Calculated properties

r²SCAN+rVV10 predicts that a polar o-phase (Pca21) Hf0.5Zr0.5O2 (001) film with 6 layers of metal ions and vacuum on both sides (polar axis: c, cation order: alternating Hf/Zr planes, H2O uptake per face: 3 per 26 Å² cell, face labels: by as-cut polarization) (remark: this method missed its lab check; the film left that phase as it relaxed, and what it became depends on the search; rough, as the bare film leaves this phase) has an adsorption energy per H2O relative to the bare film (negative if favorable) of -1.269 eV. r²SCAN+rVV10 gives a vacuum-separated HfO2 (110) slab containing 2 cation planes and constructed from the tetragonal structure (space group P42/nmc) (hkl in the 3.6 × 3.6 × 5.2 Å cell setting, O → 2 F substitution at a coverage of 2 per 26 Å² on each surface) (remark: not checked against measurements; the film left that phase as it relaxed, and what it became depends on the search; the bare film was held to its symmetry) a reaction energy relative to the bare film per O replaced by 2 F, consuming HF and releasing H2O (negative if favorable) of -3.838 eV.